AlNi7 (#225) by SevenNet-0 (machine-learned potential) => volume 10.8 A^3/atom
ordered Na0.5K2.5P (#156) by PBEsol => E_form -0.23 eV per atom